{"formula": "the product complex of the gas-phase ligand exchange CoCl2 + SiH2I2 → CoClI + SiH2ClI", "case": "quartet", "xc": "ωB97X-D3(BJ)", "Co–Cl separation for the bond that undergoes scission in the reaction [Å]": 5.61, "Mayer bond order of the Co–Cl bond broken in the reaction": 0.00, "Si–I separation for the bond that undergoes scission in the reaction [Å]": 5.97, "Mayer bond order of the Si–I bond broken in the reaction": 0.00, "Co–I distance (bond formed in the reaction) [Å]": 2.45, "Mayer bond order of the Co–I bond formed in the reaction": 1.14}